Computed values

formula, symmetry, functional, formation energy per atom [eV/atom]
La₂PtMgN, P4/mmm, MS-B86bl, -0.84
MgHfPt₂, Fm3̄m, r²SCAN, -1.08